| crystal | symmetry | functional | volume [Å³/atom] |
|---|---|---|---|
| VMnIn | I4mm, No. 107 | hybrid DFT (HSE06) | 14.5 |
| Ru₄Ni₂Al₅Ga | I4/mmm, No. 139 | DFT (r2SCAN) | 12.9 |